Computed values

[rev-vdW-DF2] an adlayer of atomic F on Si-terminated CoSi2(111), 1.12 nm² cell (remark: not checked against measurements; lies above a mixture of thinner and denser layers in rev-vdW-DF2): average formation energy per adsorbed species at 3.6 per square nanometre, relative to F2 in the gas phase = -3.87 eV, average formation energy per adsorbed species at 5.4 per square nanometre, relative to F2 in the gas phase = -3.90 eV
[optB88-vdW//rev-vdW-DF2] adlayer of TiCp on Al-terminated γ-TiAl(110), 1.83 nm² cell (remark: not checked against measurements; the program warned about an electronic state): E_f per adsorbate at 4.4 nm⁻² (average, referenced to Ti(s), CH4(g) and H2(g)) = 4.27 eV
[r2SCAN+rVV10//rev-vdW-DF2] OH(ads) on CoSi(100), mixed Co–Si termination, 1.17 nm² cell (remark: not checked against measurements; the surface itself rearranges; the slab's lower magnetic state isn't used): E_f per adsorbate at 8.5 nm⁻² (average, referenced to H2O(g) and H2(g)) = -0.76 eV, E_f per adsorbate at 13.7 nm⁻² (average, referenced to H2O(g) and H2(g)) = -0.55 eV
[r2SCAN+rVV10//rev-vdW-DF2] P-covered NiSi(111) surface with Ni/Si termination (atomic P adlayer), 1.16 nm² cell (remark: not checked against measurements): E_f per adsorbate at 0.9 nm⁻² (average, referenced to PH3(g) and H2(g)) = -1.30 eV, E_f per adsorbate at 2.6 nm⁻² (average, referenced to PH3(g) and H2(g)) = -1.27 eV, E_f per adsorbate at 5.2 nm⁻² (average, referenced to PH3(g) and H2(g)) = -1.03 eV, E_f per adsorbate at 7.8 nm⁻² (average, referenced to PH3(g) and H2(g)) = -0.83 eV, E_f per adsorbate at 10.4 nm⁻² (average, referenced to PH3(g) and H2(g)) = -0.65 eV, E_f per adsorbate at 13.0 nm⁻² (average, referenced to PH3(g) and H2(g)) = -0.51 eV
[optB88-vdW//rev-vdW-DF2] molybdenum (111) surface with adsorbed CH3O, 1.2 nm² cell (remark: the surface itself rearranges): integral formation energy per adsorbate at 11.6 nm⁻² coverage, vs. CH4(g), H2O(g) and H2(g) = 0.16 eV, integral formation energy per adsorbate at 13.3 nm⁻² coverage, vs. CH4(g), H2O(g) and H2(g) = 0.49 eV
[rev-vdW-DF2] an adlayer of atomic Cl on Rh(111), 1.01 nm² cell: average formation energy per adsorbed species at 1.0 per square nanometre, relative to Cl2 in the gas phase = -2.19 eV, average formation energy per adsorbed species at 3.0 per square nanometre, relative to Cl2 in the gas phase = -2.18 eV, average formation energy per adsorbed species at 4.0 per square nanometre, relative to Cl2 in the gas phase = -2.17 eV, average formation energy per adsorbed species at 6.0 per square nanometre, relative to Cl2 in the gas phase = -2.05 eV, average formation energy per adsorbed species at 7.0 per square nanometre, relative to Cl2 in the gas phase = -1.99 eV, average formation energy per adsorbed species at 7.9 per square nanometre, relative to Cl2 in the gas phase = -1.89 eV
[RPBE//rev-vdW-DF2] CH on CsCl-type RuSi(110) with mixed Ru/Si termination, 0.97 nm² cell (remark: not checked against measurements): E_f per adsorbate at 12.3 nm⁻² (average, referenced to CH4(g) and H2(g)) = 2.24 eV
[RPBE//rev-vdW-DF2] an adlayer of CN on Co(0001), 0.85 nm² cell (remark: not checked against measurements): integral formation energy per adsorbate at 1.2 nm⁻² coverage, vs. CH4(g), NH3(g) and H2(g) = 2.63 eV, integral formation energy per adsorbate at 2.4 nm⁻² coverage, vs. CH4(g), NH3(g) and H2(g) = 2.61 eV, integral formation energy per adsorbate at 3.5 nm⁻² coverage, vs. CH4(g), NH3(g) and H2(g) = 2.66 eV, integral formation energy per adsorbate at 4.7 nm⁻² coverage, vs. CH4(g), NH3(g) and H2(g) = 2.72 eV, integral formation energy per adsorbate at 8.2 nm⁻² coverage, vs. CH4(g), NH3(g) and H2(g) = 3.05 eV, integral formation energy per adsorbate at 9.4 nm⁻² coverage, vs. CH4(g), NH3(g) and H2(g) = 3.23 eV
[r2SCAN+rVV10//rev-vdW-DF2] NH2* adlayer on Si-terminated ZrSi2(021) (cell axes c < a < b), 0.92 nm² cell (remark: not checked against measurements): E_f per adsorbate at 1.1 nm⁻² (average, referenced to NH3(g) and H2(g)) = -1.60 eV, E_f per adsorbate at 4.4 nm⁻² (average, referenced to NH3(g) and H2(g)) = -1.09 eV, E_f per adsorbate at 6.6 nm⁻² (average, referenced to NH3(g) and H2(g)) = -0.87 eV
[optB88-vdW//rev-vdW-DF2] CHC adlayer on the Si-terminated HfSi(210) surface (b < c < a), 1.07 nm² cell (remark: not checked against measurements; at best metastable in rev-vdW-DF2; a forced packing, past saturation): E_f per adsorbate at 9.4 nm⁻² (average, referenced to CH4(g) and H2(g)) = 3.70 eV
[RPBE//rev-vdW-DF2] Si adatom layer on the (110) face of tungsten, 1.14 nm² cell: E_f per adsorbate at 0.9 nm⁻² (average, referenced to SiH4(g) and H2(g)) = -1.04 eV, E_f per adsorbate at 2.6 nm⁻² (average, referenced to SiH4(g) and H2(g)) = -1.08 eV, E_f per adsorbate at 5.3 nm⁻² (average, referenced to SiH4(g) and H2(g)) = -1.03 eV, E_f per adsorbate at 10.5 nm⁻² (average, referenced to SiH4(g) and H2(g)) = -0.86 eV, E_f per adsorbate at 14.1 nm⁻² (average, referenced to SiH4(g) and H2(g)) = -0.74 eV, E_f per adsorbate at 16.7 nm⁻² (average, referenced to SiH4(g) and H2(g)) = -0.61 eV
[r2SCAN+rVV10//rev-vdW-DF2] adlayer of Me-amd on Sc/Si-terminated ScSi(010) (axes c < a < b), 1.16 nm² cell, Me-amd: N,N'-dimethylacetamidinate (remark: not checked against measurements): integral formation energy per adsorbate at 0.9 nm⁻² coverage, vs. CH4(g), NH3(g) and H2(g) = 2.48 eV, integral formation energy per adsorbate at 1.7 nm⁻² coverage, vs. CH4(g), NH3(g) and H2(g) = 2.41 eV, integral formation energy per adsorbate at 2.6 nm⁻² coverage, vs. CH4(g), NH3(g) and H2(g) = 2.41 eV, integral formation energy per adsorbate at 3.4 nm⁻² coverage, vs. CH4(g), NH3(g) and H2(g) = 2.39 eV